First-principles data

Formula  Symmetry  Case  Functional  Remark  Calculated band gap E<sub>g</sub> [eV]  lab value
Hf3 Mg1 N4  #139  -  r²SCAN  -  0.0  -
Cu1 Gd2 Rb1 Se4  #63  -  r²SCAN  -  1.1  -
ZnGa2SiP4  I-42m  -  HSE06  -  2.1  -
Rb1 Sb1 Se2  #2  -  HSE06  -  2.2  -
Nd1 O1 P1 Zn1  #166  -  HSE06  4f levels left out  2.0  -
Cs1 O6 Ta1 W1  #46  -  DD-r2SCANH with spin-orbit coupling  -  5.2  Cs1 O6 Ta1 W1 (defect pyrochlore, Fd-3m): optical gap 3.8 eV (powder, undoped)
As1 Bi1 Ga2  #122  -  HSE06+D3  without spin-orbit coupling  0.1  -
NiAlSi  F-43m  -  r²SCAN  -  0.0  -
niobium ditelluride  #194  no spin  r2SCAN+D4  -  0.0  NbTe2 (phase not stated): band gap 0 eV (metallic, no gap)
Al2 Cd1 Ge1 N4  #31  -  G0W0 with spin-orbit coupling  -  3.7  -
Ga1 Mg2 O6 Sb1  #146  -  HSE06  -  4.4  -
Al1 Ga7 O12  #2  -  DD-r2SCANH with spin-orbit coupling  -  5.8  -
Cd11 Pt1 Te16 Zn4  #121  -  r2SCAN+rVV10  -  0.4  -
cesium tetratellurite  #122  -  HSE06  -  3.9  -
Fe1 O32 Y15  #8  -  HSE06  -  3.8  -
Be1 S5 Zn4  #119  -  HSE06  -  3.8  -
CdI2-type zirconium diselenide  -  -  DD-r2SCANH with spin-orbit coupling  -  0.9  band gap 1.1 eV (1T)
Au16 B1 Pd40 Ta8  #47  no spin  r²SCAN  -  0.0  -
Ca2 Rh2 Sb1  #15  -  r2SCAN+rVV10  -  0.0  -
Mg3 O12 Si4  #9  -  HSE06  -  5.5  -
Cd1 Cu2 S1 Sn1 Te3  #8  -  HSE06+D3  -  0.9  -
O12 Sc6 W1  #148  -  HSE06  -  4.8  -
O7 Pb3 Ti2  #139  -  r²SCAN  -  1.8  -
Bi8 Ca8 Cl48 Cu1 K7  #1  -  HSEsol  -  4.1  -